| crystal | symmetry | case | functional | remark | ΔE_f [eV] |
|---|---|---|---|---|---|
| rhombohedral Ti4CrCN4 | R3m | neutral carbon self-interstitial, 40-site supercell, all Δμ = 0 relative to the elemental phases | r²SCAN | - | 5.59 |
| CoPtNi3Al3 | Pm | neutral Al vacancy (site 2 of 3), 24-atom cell, from the pure elements | OFR2 | doubtful: it includes the strain energy of another functional's geometry | 3.09 |
| Ba3Ga4Si2 | C2/m | neutral Ga vacancy (next to 1 Ga and 2 Si), 27-atom cell, from the pure elements | SevenNet-0 (machine-learned potential) | - | 0.93 |
| orthorhombic CaMg3O4 | Pmmm | neutral oxygen vacancy (site 3 of 3), 32-site supercell, all Δμ = 0 relative to the elemental phases | GGA-PBEsol | - | 6.64 |